Computed values

r2SCAN+U run on Rb2USi3O9 in P63/m finished: net magnetization = 0.00 μB per atom
r2SCAN run on Mg2NiIr in P4/mmm finished: net magnetization = 0.00 μB per atom
r2SCAN+rVV10 run on In2USnTe4 in P2/m finished: net magnetization = 0.00 μB per atom
r2SCAN run on TiCoNiZn in F-43m finished: net magnetization = 0.00 μB per atom
r2SCAN run on PtU2S4 in Fdd2 finished: net magnetization = 0.57 μB per atom
r2SCAN run on Ca7Cu17O24 in Pm finished: net magnetization = 0.02 μB per atom
r2SCAN run on hexagonal perovskite NaBa3Ru2O9 finished: net magnetization = 0.00 μB per atom
r2SCAN run on ZrNbZn17 in R3m finished: net magnetization = 0.00 μB per atom